Formula	Space group	Functional	Result	experiment
titanite-type CaGe2O5	C2/c	AK13	electron effective mass 0.44 m_e	-
Nb<sub>2</sub>ZrSeTe<sub>5</sub>	P3m1, No. 156	rev-vdW-DF2	theoretical band gap 0.00 eV	-
Cs<sub>2</sub>MgSnSe<sub>4</sub>	I-42m, No. 121	DFT (r2SCAN)	lowest optical phonon at the zone centre (negative if imaginary) 43.37 cm⁻¹	-
BaPbRhGe<sub>2</sub>	I4mm, No. 107	vdW-DF2	density of states within about 0.2 eV of the Fermi level 0.484 states/eV per atom	-
TiNi5	Cmmm	DFT (r2SCAN)	volume 11.1 Å³/atom	-
kesterite Cu2ZnSiS4	I-4	HSE12s	theoretical band gap 3.29 eV	Cu2ZnSiS4 (orthorhombic, wurtzite-derived, Pmn21): band gap = 3.04 eV
Zr4Pd4Cu4Ga2AlIn	I-42m	SOGGA11	density of states within about 0.4 eV of the Fermi level 0.434 states/eV per atom	-
Sr2RuS4	I4/mmm	PBEsol+DMFT	largest lasting moment of a d shell in the paramagnet 0.445 μB; largest instantaneous moment of a d shell 1.578 μB; mass enhancement of the quasiparticles 1.343	-